{"formula": "wurtzite Al0.83Sc0.17N with 16.7% In on the cation sublattice", "case": "stress-free, one quasi-random Al32Sc8In8N48 cell, lowest unconstrained path found for polarization reversal in 48 formula units", "xc": "r2SCAN meta-GGA", "remark": "not checked against measurements", "polarization switching barrier [meV per formula unit]": 80.6}
{"formula": "elemental silicon", "case": "Pd at a substitutional site neighboring interstitial H, net spin 0 μB at charge +1 and 1 μB at charge 0", "xc": "r2SCAN meta-GGA", "remark": "such energies were too low in their lab check", "classical (Franck-Condon) emission energy for radiative electron capture at charge +1 [eV]": 0.42, "vertical photoionisation energy for electron release from charge state 0 [eV]": 0.62, "vertical emission energy for radiative hole capture at charge state 0 [eV]": 0.15, "E_opt (vertical), hole photoionization to the valence band from charge +1 [eV]": 0.36}
{"formula": "a-Al2O3 with a surface OH coverage of 7.2 per nm²", "case": "reaction O-H* + AlMe2(OiPr) → O-AlMe(OiPr)* + CH4 (AlMe2(OiPr) = isopropoxodimethylaluminium) at a full inhibitor layer of bis(dimethylamino)dimethylsilane (bound by SiMe2(NMe2)2 + H* → SiC4H12N* + C2H7N; 1.8 per nm²), less one molecule per cell,, 1.11 nm² cell, gas at 10 Pa", "xc": "transition-state theory on HSE06-D3(BJ)//r2SCAN+rVV10", "remark": "not checked against measurements; one patch of a glass that a learned potential made; the slab has a lower form; with estimated vibrations", "Arrhenius Ea of the reaction from the adsorbed state at 250 °C [eV]": 0.57, "log10[k(250 °C)/s⁻¹] for the adsorbed precursor state reacting": 8.4, "log10 of the back-reaction rate constant in s⁻¹ at 250 °C": -1.1, "log10 of the probability of reaction per gas-surface collision at 250 °C": 0.0}
{"formula": "the Al vacancy on Al-terminated Os2Al3-type Ru2Al3(101)", "case": "ideal cut, lowest-energy termination", "xc": "DFT (PBEsol)", "remark": "the same calculation in r2SCAN missed its lab check on pure metals' adatoms; this ideal face wouldn't be stable in equilibrium; uses lower magnetic states in which it wasn't relaxed", "Em (∥ [010]) [eV]": 1.09, "Q∥ (E_f + Em) for diffusion parallel to [010], stoichiometric crystal at 300 °C [eV]": 2.11, "Em (⊥ [010]) [eV]": 1.74, "Q⊥ (E_f + Em) for diffusion perpendicular to [010], stoichiometric crystal at 300 °C [eV]": 2.76}
{"formula": "O_i near the a-Al2O3/a-InGa3Zn2O8 interface", "case": "2.9 Å into the amorphous Al2O3 from interface 2, bonded to 4 Al at charge +2, bonded to 3 Al at charge -2", "xc": "HISS", "remark": "one site in one model; the defect moves or rebonds away from this site; the same calculation in HSE06 missed its lab check", "(+2/0) charge transition level above the a-InGa3Zn2O8 VBM [eV]": 1.32}
{"formula": "(001) face of bare monoclinic HfO2", "case": "ordered monolayer of the thiol C2H6S (R-SH → RS* + H*, R = ethyl, H* on a surface anion), 3.79 molecules per nm², 1 per cell", "xc": "rev-vdW-DF2", "remark": "this kind of calculation missed its lab check", "monolayer thickness (top atom of the uncoated surface to top atom of the molecules, excluding H) [Å]": 3.2}
{"formula": "the reaction SiCl3I* → SiCl2I* + Cl* on Si-terminated MnP-type RhSi(011) (axes b < a < c)", "xc": "rev-vdW-DF2", "remark": "further bonds break past the saddle", "Si–Cl distance in the transition state, breaking bond [Å]": 2.30, "ν_imag of the transition state (magnitude, slab frozen) [cm⁻¹]": 37, "Q_ads^TS (Bader, net) [e]": -0.46, "ΔZPE‡ (forward) [eV]": -0.04}
{"formula": "a-InGaZnO (In:Ga:Zn = 3:1:1)", "case": "Zn atom (bonded to 4 O; 3.79 Å from the defect) at interstitial H (charge -1; as H on metal; nearest metals In at 1.9 Å, In at 2.0 Å, In at 2.7 Å, Zn at 2.9 Å and In at 3.2 Å)", "xc": "r2SCAN meta-GGA", "remark": "not checked against measurements; a learned potential made the glass; usually not the lowest form at this charge; includes a lasting rearrangement of the glass; without the cell's charged background, about 0.2 eV higher per unit of positive charge; with the core hole its sign may differ", "initial-state Zn 1s binding energy relative to the average for zinc in the defect-free film [eV]": -0.14, "initial-state ΔBE(Zn 1s) vs. the same atom without the defect [eV]": -0.71}